DFT results

AgCuLi$_{10}$O$_8$ (C2/m) / DFT (PBEsol) (remark: doubtful: two programs disagree under PBEsol) / electron effective mass: 1.15 m_e
AlFe$_4$VSi$_2$ (R$\bar{3}$m) / MVS (remark: doubtful: the gap is so narrow that the bands may be inverted) / electron effective mass: 2.02 m_e
ordered ZnAs$_{1.25}$P$_{0.75}$ (P1) / r2SCAN meta-GGA / electron effective mass: 0.51 m_e
Bi$_3$SbS$_2$Se$_2$Te$_2$ (Pm) / r2SCAN+D3(BJ) / electron effective mass: 0.17 m_e
NiMnF$_6$ (R$\bar{3}$) / DFT (PBEsol) (remark: doubtful) / electron effective mass: 1.51 m_e
Bi$_2$SrO$_4$ (R$\bar{3}$m) / r2SCAN+D3(BJ) / electron effective mass: 1.63 m_e
Sr3Sn2GeF18 (Immm) / r2SCAN meta-GGA / electron effective mass: 0.75 m_e
ZrAg$_3$NaSe$_2$S$_2$ (Cmm2) / DFT (PBEsol) / electron effective mass: 0.28 m_e
ZnSnS$_2$ (Cm), atomically thin sheet, layer count 2 / r2SCAN+D3(BJ)-ATM+SOC / electron effective mass: 0.40 m_e
Ba2Cu2HfS5 (C2/m) / HISS / electron effective mass: 0.48 m_e
TiGeTe$_4$ (Cmc2$_1$), atomically thin sheet, layer number N = 1 / r2SCAN+D3(BJ) / electron effective mass: 0.65 m_e
PtSn$_2$HfSe$_8$ (Cm) / HLE17 / electron effective mass: 0.72 m_e
YScCu2O4 (P-3m1) / r2SCAN meta-GGA / electron effective mass: 0.94 m_e
Au$_2$RbCsSSe (Pm) / DFT (PBEsol) (remark: doubtful: it relaxed to a cell whose proportions differ from the given one's by over 8%) / electron effective mass: 0.25 m_e
ordered Sn$_{0.75}$Ge$_{0.25}$Se (Cmc2$_1$) / rev-vdW-DF2 (remark: doubtful) / electron effective mass: 0.21 m_e
Al2Si2O7 (C2/m) / vdW-DF3-opt2 / electron effective mass: 0.42 m_e